We ran HISS on a vacant O site near the interface of SiO2 on both polar faces of Al0.25Ga0.75N (within amorphous SiO2, 1.0 Å from interface 1 (Al0.25Ga0.75N (0001), metal face, against SiO2)) (remark: one site in one model; a metastable level in HSE06; includes a wider rearrangement of the stack; the same calculation in HSE06 missed its lab check) and found that its transition level above valence band of Al0.25Ga0.75N (+2/+1) is 3.12 eV.

When an N vacancy near the interface of Al2O3 on Al0.25Ga0.75N(0001) (4.0 Å into the Al0.25Ga0.75N from interface 1, the Ga face, (0001), of Al0.25Ga0.75N against Al2O3) is calculated with HISS (remark: one site in one model; a metastable level in HSE06; the same calculation in HSE06 missed its lab check), the transition level above valence band of Al0.25Ga0.75N (+3/+2) is 1.04 eV and the transition level above valence band of Al0.25Ga0.75N (+2/+1) is 1.05 eV.